DFT results

Compound  Symmetry  Case  Method  Result
BaIn4Bi2  C2/m  -  N12  volume 29.9 Å3/atom
3R-TaS2  -  under biaxial strain of -1% in the (0001) plane  r2SCAN+D3(BJ)  density of electronic states g(E) within roughly 0.2 eV on either side of the Fermi level 0.726 states/eV per atom; avg. Fermi velocity vF 2.774 10⁵ m/s; strain energy 3.479 meV per atom; ⟨σ∥⟩ (tension positive) -2.930 GPa